Crystal & System & Theory & Remark & Result \\
\hline
an isolated pair of neutral Cu and Sr atoms & lowest electronic state found, spin-unrestricted & scalar-relativistic r2SCAN & - & number of spin-up minus spin-down electrons with the atoms 1.2 Å apart 1; number of spin-up minus spin-down electrons with the atoms 1.3 Å apart 1; number of spin-up minus spin-down electrons with the atoms 1.4 Å apart 1; number of spin-up minus spin-down electrons with the atoms 1.5 Å apart 1; number of spin-up minus spin-down electrons with the atoms 1.6 Å apart 1; number of spin-up minus spin-down electrons with the atoms 1.8 Å apart 1 \\
isolated Se⁰–Zr⁰ atom pair & lowest electronic state found, spin-unrestricted & scalar-relativistic Hartree-Fock & unlike r2SCAN's & number of spin-up minus spin-down electrons with the atoms 0.3 Å apart 0.00; number of spin-up minus spin-down electrons with the atoms 1 Å apart 2; number of spin-up minus spin-down electrons with the atoms 1.1 Å apart 4 \\
isolated Zn⁰–Br⁰ atom pair & lowest electronic state found, spin-unrestricted & scalar-relativistic r2SCAN & - & number of spin-up minus spin-down electrons with the atoms 0.6 Å apart 1; number of spin-up minus spin-down electrons with the atoms 0.7 Å apart 1; number of spin-up minus spin-down electrons with the atoms 0.8 Å apart 1; number of spin-up minus spin-down electrons with the atoms 0.9 Å apart 1; number of spin-up minus spin-down electrons with the atoms 1 Å apart 1; number of spin-up minus spin-down electrons with the atoms 1.1 Å apart 1 \\
an isolated pair of neutral Y and Te atoms & lowest electronic state found, spin-unrestricted & scalar-relativistic LDA & unlike r2SCAN's & number of spin-up minus spin-down electrons with the atoms 1.6 Å apart 1 \\
an isolated pair of neutral Ar and K atoms & lowest electronic state found, spin-unrestricted & scalar-relativistic r2SCAN & - & number of spin-up minus spin-down electrons with the atoms 0.2 Å apart 5; number of spin-up minus spin-down electrons with the atoms 0.25 Å apart 1; number of spin-up minus spin-down electrons with the atoms 0.3 Å apart 3; number of spin-up minus spin-down electrons with the atoms 0.35 Å apart 3; number of spin-up minus spin-down electrons with the atoms 0.4 Å apart 1; number of spin-up minus spin-down electrons with the atoms 0.45 Å apart 1 \\
isolated Mg⁰–Cs⁰ atom pair & lowest electronic state found, spin-unrestricted & scalar-relativistic r2SCAN & - & number of spin-up minus spin-down electrons with the atoms 0.5 Å apart 3; number of spin-up minus spin-down electrons with the atoms 0.6 Å apart 1; number of spin-up minus spin-down electrons with the atoms 0.7 Å apart 1; number of spin-up minus spin-down electrons with the atoms 0.9 Å apart 3; number of spin-up minus spin-down electrons with the atoms 1 Å apart 1; number of spin-up minus spin-down electrons with the atoms 1.2 Å apart 1 \\
an isolated pair of neutral Ti and Rh atoms & lowest electronic state found, spin-unrestricted & scalar-relativistic r2SCAN & - & number of spin-up minus spin-down electrons with the atoms 0.25 Å apart 1; number of spin-up minus spin-down electrons with the atoms 0.3 Å apart 1; number of spin-up minus spin-down electrons with the atoms 0.35 Å apart 1; number of spin-up minus spin-down electrons with the atoms 0.4 Å apart 1; number of spin-up minus spin-down electrons with the atoms 0.45 Å apart 1; number of spin-up minus spin-down electrons with the atoms 0.5 Å apart 3 \\
an isolated pair of neutral Ga and Ta atoms & lowest electronic state found, spin-unrestricted & scalar-relativistic PBE0 & unlike r2SCAN's & number of spin-up minus spin-down electrons with the atoms 0.35 Å apart 0.00; number of spin-up minus spin-down electrons with the atoms 1.8 Å apart 0.00; number of spin-up minus spin-down electrons with the atoms 2 Å apart 6 \\